{"compound": "Ti(NMe2)4 adsorbed on Si(100)-(2×1), with one F on each dimer atom", "system": "coverage 0.85 per nm², reacted: split into TiC6H18N3F (with F from the surface, unbound) and C2H6N (on Si), 1 Ti-N bond opened", "method": "ωB97M-V//r2SCAN+rVV10", "remark": "not checked against measurements; other products may be lower", "reactive adsorption energy from the gas (negative if exothermic) [eV]": -1.87}
{"compound": "atomic N adsorbed on bare α-quartz SiO2(0001), closed by siloxane bridges", "system": "coverage 0.70 per nm², reacted: NO (with O from the surface, on Si)", "method": "rev-vdW-DF2//r2SCAN+rVV10", "remark": "not checked against measurements; other products may be lower", "reactive adsorption energy from the gas (negative if exothermic) [eV]": -0.79}